DFT results

## LaPt [P63/mmc]
M11-L results
average DOS within approximately ±0.2 eV of the Fermi level: 0.672 states/eV per atom
⟨vF⟩: 5.120 10⁵ m/s

## rhombohedral MnBi2AlO6 [R3, #146]
DFT-r2SCAN results
average DOS within approximately ±0.2 eV of the Fermi level: 0.300 states/eV per atom
spin polarization near EF: 100 %
largest atomic spin magnetic moment: 3.529 Bohr magnetons

## monoclinic Au3Ag4In2 [C2/m, #12]
DFT-HSE06 results
average DOS within approximately ±0.2 eV of the Fermi level: 0.264 states/eV per atom

## cubic PtO (platinum(II) oxide) [F-43m, #216]
DFT-HSE06 results
average DOS within approximately ±0.2 eV of the Fermi level: 1.148 states/eV per atom